rev-vdW-DF2 predicts that atomic oxygen adsorbed on ruthenium (0001) with CO preadsorbed at 5.9 per nm² (in-plane cell area 1.02 nm²) (remark: this method missed its lab check on clean surfaces) has a formation energy (against H2O(g) and H2(g)) of -0.49 eV and a change in adsorption energy from the clean surface (positive if weaker) of 0.15 eV.
rev-vdW-DF2 predicts that atomic Cl adsorbed on Al/Sc-terminated Al3Sc(111) precovered with 8.6 Cl per nm² (in-plane cell area 1.16 nm²) has a net Bader charge on the adsorbate of -0.77 e, a work function change on adsorption of 0.01 eV and a highest harmonic wavenumber of the adsorbate of 253 cm-1.
r2SCAN + T-matrix and Boltzmann transport gives a Mg_i center in indium gallium zinc oxide (ZnInGaO4) (space group R3m) (ordered approximant, 1e20 defects/cc, each with charge +2, excl. free-carrier scattering, directional avg.) (remark: this method missed its lab check on dopants that give free carriers; the defect's scattering is probably a little low; the real, disordered material conducts heat much less well) a lattice thermal conductivity at 300 K (with only the defect's force-constant change, as if it had no mass) of 19.5 W/(m K).
B2GP-PLYP-D3(BJ)//ωB97X-D3(BJ) gives the gas-phase dissociation Hmmp → CH3OCHC(CH3)2OH + H (parent molecule: 1-methoxy-2-methyl-2-propanol) (remark: not checked against measurements) a bond dissociation energy at 0 K of 4.00 eV.
r2SCAN ΔSCF on r2SCAN+rVV10 geometries gives a surface O atom (bonded to 2 Si; 2.8 Å below the adsorbate-free surface's top heavy atom) beside reacted ClF3 (split into ClF (with no bond to the surface), CH3F (with CH3 from the slab, with no bond to the surface) and F (on Si)) on am-SiO2 with a surface concentration of 4.1 Si-CH3 moieties per nm² (surface coverage 0.69 nm⁻²) (remark: its lab check passed, but had no case like this; one small patch, and a learned potential made the glass; other products may be lower) a core-level O 1s binding energy (from the vacuum level of the adsorbate-free surface, calibrated to one measured line) of 537.41 eV, a core-level O 1s binding-energy shift (relative to the substrate's own line) of 0.07 eV, an initial-state part of the O 1s shift (relative to the substrate's own line) of -0.09 eV and a final-state (screening) part of the O 1s shift (relative to the substrate's own line) of 0.16 eV.
RPBE predicts that C at the asymmetric 61.9° grain boundary (1 -5 5)/(-7 -1 1) (Σ17) in fluorite CoSi2 (lowest arrangement found, 3.96 solute atoms per nm²) (remark: not checked against measurements; a lower structure may exist) has a segregation energy from its most stable site in bulk CoSi2 (negative if bound) (mean per solute atom) of -1.46 eV.
HSE06 + Boltzmann transport with a constant mean free path predicts that HfNiP (space group Pnma) (r2SCAN structure, axes b < a < c) (remark: the same calculation in r2SCAN missed its lab check) has an apparent carrier density from the size of the mean Hall coefficient at 295 K of 2.07 ×10²² cm⁻³ and a Hall mobility at 295 K per nm of mean free path of 1.35 cm²/(V s).
r2SCAN+rVV10 gives NH3 adsorbed on β-Si3N4(0001) with 6.0 OH and 6.0 NH per nm² (coverage 0.67 per nm², intact) (remark: the surface is metastable, as it has a lower form) a net Bader charge on the adsorbate of 0.08 e and a vacuum level shift on adsorption of -0.54 eV.
PBEsol on rescaled r2SCAN geometries gives a free-standing 0.69 nm thick (100) film of TaAs (space group I41md) (4 atomic layers, 300 K, current along [010]) (remark: not checked against measurements; very sensitive to the Fermi level) a ballistic conductance per width of 2.17 G₀/nm, a ballistic conductance per cross-sectional area of 0.245 ×10¹⁵ S/m², a ratio to the bulk's ballistic conductance per area of 6.05 and a ratio to the bulk's conductivity (at the same constant relaxation time) of 2.79.
r2SCAN+rVV10 predicts that a free-standing (11-20) film of 5 cation layers cut from hexagonal (P-3m1) La2O3 (Miller indices referred to a 3.9 × 3.9 × 6.1 Å cell, clean surface) (remark: the same calculation in HSE06 missed its lab check; the k-mesh can miss a band edge) has an ionisation energy (from the bulk band edge, mean of both faces) of 4.39 eV.
r2SCAN-D4//ωB97X-D3(BJ) gives the B(AsH3) + H channel of gas-phase BH(AsH3) dissociation (remark: not checked against measurements; a ground state's spin is unsure; a species has a lower, rearranged form; the neutral has a lower form) a bond dissociation energy at 0 K of 3.85 eV.
HISS predicts that hydrogen at an interstitial site near the interface of nitrided SiO2 with the polar basal faces of 4H-SiC (defect 3.5 Å deep in amorphous SiO2 from interface no. 1, nitridated SiO2 on the Si face of (0001) 4H-SiC, bonding to 1 C at net charge +1 and 1 Si at -1) (remark: one site in one model; its depth differs with its charge; the same calculation in HSE06 missed its lab check) has a transition level above valence band of 4H-SiC (+1/-1) of 3.33 eV.
rev-vdW-DF2 gives Sn_Rh in Rh(110) (site depth 1.2 Å) (remark: this method missed its lab check on pure metals; reference state: run without spin, though it may be magnetic) a segregation energy (from the like site 5.2 Å deep, negative if this site is favored) of -0.66 eV.
DFT (r2SCAN) predicts that Li and In co-doped wurtzite ZnO (25% and 25% of cation sites, respectively) (cell and ions relaxed to zero stress, single Zn24Li12In12O48 SQS cell) (remark: not checked against measurements) has an electromechanical coupling kt² of 21.5 %.
HSE06//r2SCAN+rVV10 gives the removal of one surface atom as SiCl3(g) on Cl-passivated Si(111) slab, one Cl per top Si atom, with 6.9 Cl per square nanometre adsorbed on it (surface area of 1.15 nm² per cell) (remark: not checked against measurements; a rebuilt layer, which a real surface needn't reach; an upper bound) a removal energy (at the easiest site found, with any ligands taken from the surface) of 1.30 eV.
r2SCAN-D4//ωB97X-D3(BJ) predicts that the gas-phase dissociative ionization e⁻ + ZnEt2(thf) → ZnEt(thf) + C2H5⁺ + 2 e⁻ (thf: tetrahydrofuran) (remark: not checked against measurements) has a thermochemical threshold energy at 0 K of 10.94 eV.
PBEsol ΔSCF on r2SCAN+rVV10 geometries gives a Cl atom (in Cl2OP; bonded to P) of reacted POCl3 (split into Cl2OP (on Cu) and Cl (on Cu)) on uncovered (111) face of copper (surface coverage 1.14 nm⁻²) (remark: not checked against measurements; other products may be lower) a core-level Cl 2p3/2 binding-energy shift (relative to Cl bonded to P in gaseous POCl3, after adding the adsorbate-free surface's work function) of -3.26 eV.
CCSD(T)//ωB97X-D3(BJ) predicts that the dissociative (e,2e) reaction of gas-phase LaCl3(PH3) leading to neutral LaCl2(PH3) and the Cl⁺ ion (remark: not checked against measurements) has a thermochemical threshold energy at 0 K of 18.38 eV.
HSE06 on r2SCAN geometries predicts that P63mc ZnO containing 2.6×10²¹ cm⁻³ of H_O substitutional defects (6.25% of O sites) (neutral impurities periodically arranged on sites of 3m symmetry, undoped crystal's r2SCAN cell dimensions, no spin-orbit interaction) (remark: this method missed its lab check; another form is close in energy, and other methods may prefer it) has an optical effective mass along c (undoped host with as many electrons in rigid bands) of 0.538 m_e and an optical effective mass perpendicular to c (undoped host with as many electrons in rigid bands) of 0.557 m_e.
DFT (r2SCAN) gives F_O in amorphous In-Zn oxide (In:Zn = 1:2) (averaged over sites, EF = CBM, ½F2 and ½O2 references) (remark: a learned potential made the glass; not checked against measurements; the sites that gave a value needn't be typical; some sites trap no further electrons; some of its traps are shallow in r2SCAN, and may ionise in a larger cell) a formation energy (charge -1) of 0.82 eV.
HSE06 on r2SCAN+rVV10 geometries gives the 180° DW on (010) in o-ZrO2 (Pca21) (with the tetragonal pattern kept and the polar layers in register) (remark: not checked against measurements) a calculated band gap (of a single domain, on the supercell's k-mesh) of 5.5 eV, a calculated band gap (with the walls, on the supercell's k-mesh) of 5.5 eV, a valence band edge relative to a single domain's of 0.08 eV and a conduction band edge relative to a single domain's of 0.04 eV.
r2SCAN+rVV10 predicts that anatase TiO2 with 2 Ga for Ti and 1 W for Ti in 8 formula units (lowest arrangement found, stress-free, space group Cm) (remark: not checked against measurements) has a mean bond length of Ti of 1.943 Å, a shortest bond of Ti of 1.855 Å, an effective coordination number of Ti of 5.8, a largest displacement of Ti from its ideal site of 0.09 Å, a mean bond length of Ga of 1.968 Å and a shortest bond of Ga of 1.929 Å.
HSE06 + transition-state theory with a kT/h prefactor gives a Si dangling bond (backed by three Si, a centre of the Pb family) near the interface of SiO2 on (001) silicon (model 3) (0.9 Å into the Si from interface 1, total charge 0, reaction: Si• + H2 → Si-H + H) (remark: one path at one site in one model; the released atom ends up bonded, not free; this method missed its lab check) a log10 of the zero-point-corrected forward rate per second (at 125 °C) of 0.4, a log10 of the zero-point-corrected forward rate per second (at 400 °C) of 5.8, a log10 of the zero-point-corrected reverse rate per second (at 125 °C) of 7.0 and a log10 of the zero-point-corrected reverse rate per second (at 400 °C) of 9.7.
LAK gives La2BiO2 (space group I4/mmm) (relaxed using the r2SCAN functional) a product ρλ of resistivity and mean free path (constant mean free path, along a) of 19.1 ×10⁻¹⁶ Ω m², a product ρλ of resistivity and mean free path (constant mean free path, along c) of 19300 ×10⁻¹⁶ Ω m² and a product ρλ of resistivity and mean free path (constant mean free path, from the conductivity's mean over directions) of 28.7 ×10⁻¹⁶ Ω m².